Calculated properties

[HSE06@PBE] InS (indium monosulfide), 2D sheet: computed minimum direct band gap = 2.847 eV
[GLLB-SC] ordered TlGaS0.25Se1.75 in P3m1, P = 2 GPa: computed minimum direct band gap = 0.227 eV
[PBEsol] Ge2NPO in Cc, under biaxial strain of +3.6% in the (001) plane: computed minimum direct band gap = 2.011 eV
[r2SCAN+rVV10] LuScTa2O8 in C2, -1% biaxial strain in the (001) plane: computed minimum direct band gap = 4.390 eV
[GW (G0W0@PBE)] ordered W0.5Mo0.5STe in P3m1: computed minimum direct band gap = 1.713 eV
[PBEsol] ordered Si0.25Ge0.75O2 in Immm, P = 4.5 GPa: computed minimum direct band gap = 2.483 eV
[HSE06@PBE] ordered In0.5Al0.25Ga0.25N in Cm, under biaxial strain of +0.5% in the (100) plane: computed minimum direct band gap = 1.845 eV
[HSE06@PBE] Zr2N2O in I4/mmm: computed minimum direct band gap = 3.297 eV
[BLYP] tetragonal barium titanium oxide in P4mm, under biaxial strain of +2% in the (110) plane (remark: doubtful: it relaxed to a cell whose proportions differ from the given one's by over 8%): computed minimum direct band gap = 2.295 eV; vs observed: unstrained BaTiO3 (tetragonal, P4mm): smallest direct gap = 3.13 eV (single crystal, 298 K, from k^2 extrapolation, optical absorption edge)
[LDA] θ-Al2O3 in C2/m: computed minimum direct band gap = 5.087 eV; vs observed: Al2O3 (sapphire, R-3c): band gap = 9.0 eV (300 K)
[HSE06] ordered Hg0.5Zn0.5I2, 2D sheet: computed minimum direct band gap = 2.952 eV
[PBE] ordered Zr0.5Hf0.5O2 in P2_1: computed minimum direct band gap = 3.874 eV